Simulation summary

| crystal | space group | case | method | remark | result |
|---|---|---|---|---|---|
| trigonal Bi₃TeS₂ | P3̄m1 | (0001) face, top layer S, then Bi | r2SCAN+rVV10 | - | outward shift δz of outer S atoms with respect to mid-slab 0.00 Å |
| HfO2 | Pca21 | Si on Hf's site next to Ta on Hf's site | HSE | the host may rearrange around Si_Hf–Ta_Hf(+3) | total spin moment for q = +3 2 μB |
| Zn2MoO4(TeO3) | P21 | Tm on Te's site | HSE | 4f levels left out | trap level E_t − E_v (+3/+2) 0.83 eV; trap depth E_c − E_t (+3/+2) 3.97 eV; trap level E_t − E_v (+2/+1) 1.45 eV; trap depth E_c − E_t (+2/+1) 3.35 eV; trap level E_t − E_v (+1/-1) 2.19 eV; trap depth E_c − E_t (+1/-1) 2.61 eV |
| monoclinic Cu₃POSe₃ | Cm | As_Se defect, position 2a, x/a = 1.0, y/b = 0, z/c = 0.36 | r2SCAN with HSE06 band edges | - | trap level E_t − E_v (0/-1) 0.06 eV; trap depth E_c − E_t (0/-1) 1.21 eV |
| Ir3Sn7 | Im-3m | (100) surface, ending in half a plane of Sn over IrSn4 | r²SCAN | - | mean in-plane tensile surface stress 0.5 N/m |
| monoclinic YScSe₃ | C2/m | v_Se defect, Wyckoff site 4i, x = 0.25, y = 0, z = 0.74 | HSE | further charges may be stable | trap level E_t − E_v (+2/+1) 1.39 eV; trap depth E_c − E_t (+2/+1) 0.05 eV; trap level E_t − E_v (+1/0) 1.43 eV; trap depth E_c − E_t (+1/0) 0.01 eV |
| tetragonal CuGa₃As₂Te₂ | P4̄m2 | (114) face, top layer CuGa₃As₂Te₂, then CuGa₃As₂Te₂ | r2SCAN+rVV10 | - | mean in-plane tensile surface stress 0.6 N/m |
| Na2PtH6 | Fm-3m | interstitial Li | HSE | - | trap level E_t − E_v (+1/0) 4.48 eV; trap depth E_c − E_t (+1/0) 0.13 eV |
| tetragonal SnO | - | migration of the Cu interstitial, singly positive | HSE | this method missed its lab check | migration barrier in the (0 0 1) plane 0.60 eV |
| tetragonal GaAlTeO₆ | P4₂nm | (110) face, top layer 3 O, then Ga₂Al₂Te₂O₆, from the bulk band edges | HSE | - | ionization potential 9.29 eV |
| cubic Ru₂FeAl | Fm3̄m | (110) face, top layer Ru₂FeAl, then Ru₂FeAl | r²SCAN | - | outward shift δz of outer Fe atoms with respect to mid-slab -0.04 Å; outward shift δz of outer Al atoms with respect to mid-slab 0.06 Å; outward shift δz of outer Ru atoms with respect to mid-slab -0.08 Å |
| C49 HfSi₂ | - | Sb as a dilute alloying solute | r²SCAN | it replaces Si | heat of solution ΔH_sol at the solubility limit 1.19 eV; volume difference relative to the pure host 10.1 Å³ per solute atom |